First-principles data

At the DFT-PBEsol level, In₂NiF₄ [#139] (remark: not the ground state) shows a magnetic moment of 0.29 μB/atom. According to DFT-PBEsol, zinc silicon nitride (ZnSiN₂) [#33] (lattice fixed to that of ZnGeN₂) has a calculated bandgap of 2.63 eV.